Simulation summary

LDA+U predicts that Sn3ZnO4 [Pmm2] (ordered Pmm2 structure with 45% unlike-atom pairs) (remark: doubtful: it includes the strain energy of another functional's geometry) has a ΔE relative to the Pmm2 ordered structure (35% unlike pairs) of 0.013 meV per atom.